Ge2HgS2Te (space group P-3m1), P = 3 GPa by optB86b-vdW -> density of states within about 0.2 eV of the Fermi energy 0.199 states/eV per atom
Pd3Te8 (space group R-3) by r²SCAN -> enthalpy of formation -0.24 eV/atom
Mo4SSe3Te4 (space group Cm), +2.4% shear strain between [010] and [100] by rev-vdW-DF2 -> directionally averaged hole effective mass (harmonic mean) 1.829 m_e, E_strain 0.769 meV/atom, shear stress 0.447 GPa
OS3Sc2Sr (space group Cmc2_1), under biaxial strain of +0.75% in the (001) plane by r²SCAN -> computed minimum vertical band gap 1.470 eV
Au2Nb3 (space group I4/mmm), -3% axial strain in the [001] direction by vdW-DF2 -> density of states within about 0.2 eV of the Fermi energy 0.661 states/eV per atom
Hf2InP (space group P63/mmc), +1.5% biaxial strain in the (0001) plane, other dimensions held by PET-OMAD-S (machine-learned potential) -> E_strain 6.548 meV/atom, mean in-plane stress σ_∥ (positive = tensile) 3.245 GPa
Cu6InSn (space group P-6m2), under biaxial strain of -1.5% in the (0001) plane by GGA-PBEsol -> mean atomic volume 13.5 Å³ per atom
Sc2S2Te (space group Immm), +3% biaxial strain in the (001) plane by AM05 -> mean atomic volume 25.3 Å³ per atom
Mn2Nb2Cr3Ru (space group Pmmm) by DFT-LDA (remark: doubtful: it includes the strain energy of another functional's geometry) -> enthalpy of formation 0.12 eV/atom
GeHgLi2S3Se (space group Cc) by GGA-PBEsol -> mean atomic volume 22.2 Å³ per atom
Au5Zn3 (space group P4/mmm), at 20 GPa by GGA-PBEsol -> computed band-gap energy 0.00 eV
Hf2S2Se4V (space group P-3m1), +1.6% axial strain in the [0001] direction by rVV10 -> mean atomic volume 23.5 Å³ per atom